compound, system, functional, remark, "energy of the transition state less that on the clean surface, both relative to the gas [eV]"
reaction MoF5* → MoF4* + F* on Si-terminated Mo3Si(110) precovered with 14.8 F per nm², 1.35 nm² cell, RPBE//rev-vdW-DF2, "the layer has a lower arrangement that the search missed; the surface itself rearranges; the layer rearranges into a higher form than its reference, and a lower one may exist; may include a further rebuilding of the surface; only an estimate, as no saddle converged; it binds differently on the clean surface", 4.13